Cr-Ga compound CrGa4 in Im-3m, (110) slab by r2SCAN (remark: on (110), O next to Cr and Ga, H to Cr) → r2SCAN dissociative adsorption energy of H2O (adjacent fragments) -1.38 eV
Pr-Ni compound Pr3Ni in Pnma, (010) slab by r2SCAN (remark: on (010), O next to Pr, H to Ni and Pr) → r2SCAN dissociative adsorption energy of H2O (adjacent fragments) -2.93 eV
AlB2-type manganese diboride(10-11) slab by r2SCAN (remark: on (10−11), O next to Mn, H to B) → r2SCAN dissociative adsorption energy of H2O (adjacent fragments) -0.01 eV
MoB3 (molybdenum triboride) in R-3m, (01-12) slab by r2SCAN (remark: on (01−12), O next to B and Mo, H to B) → r2SCAN dissociative adsorption energy of H2O (adjacent fragments) -2.42 eV
Gd-Mg-In-Pb compound Gd3Mg3In2Pb in P-62m, (11-21) slab by r2SCAN (remark: on the MgPb side of (11−21), next to Gd and Mg) → r2SCAN dissociative adsorption energy of H2O (adjacent fragments) -2.95 eV